Computed values

Calculations on the (11-20) surface plane of trigonal Eu2H3Br (space group P-3m1) (t_film = 7.9 Å) with DFT-PBEsol yield a slab thickness between the outermost nuclei of 6.245 Å and a closest atom–atom distance of 2.226 Å.
With hybrid DFT (HSE06), we obtain for the (110) surface plane of cubic Cs2KIrH6 (space group Fm-3m) (t_film = 6.2 Å) a slab thickness between the outermost nuclei of 4.852 Å and a closest atom–atom distance of 1.650 Å.
Calculations on the (11-20) surface plane of trigonal K2CuCoH6 (space group P-3m1) (t_film = 11.1 Å) with hybrid DFT (HSE06) yield a slab thickness between the outermost nuclei of 10.24 Å and a closest atom–atom distance of 1.555 Å.
With hybrid DFT (HSE06), we obtain for the (100) surface plane of tetragonal Cs3H2F (space group I4/mmm) (t_film = 8.7 Å) a slab thickness between the outermost nuclei of 6.668 Å and a closest atom–atom distance of 2.888 Å.
Calculations on the (100) surface plane of orthorhombic Y3Sn7 (space group Cmmm) (t_film = 6.5 Å) with DFT (r2SCAN) yield a slab thickness between the outermost nuclei of 4.802 Å and a closest atom–atom distance of 2.853 Å.
With DFT (r2SCAN), we obtain for the (100) surface plane of tetragonal Fr2PtH2 (space group I4/mmm) (t_film = 6.6 Å) a slab thickness between the outermost nuclei of 4.349 Å and a closest atom–atom distance of 1.660 Å.
With DFT-PBEsol, we obtain for the (110) surface plane of cubic SrLaCoH6 (space group F-43m) (t_film = 5.1 Å) a slab thickness between the outermost nuclei of 4.426 Å and a closest atom–atom distance of 1.592 Å.
Calculations on the (010) surface of Ba2PdPH (space group P21/m) (8.8 Å film) with hybrid DFT (HSE06) yield a slab thickness between the outermost nuclei of 7.596 Å and a closest atom–atom distance of 1.666 Å.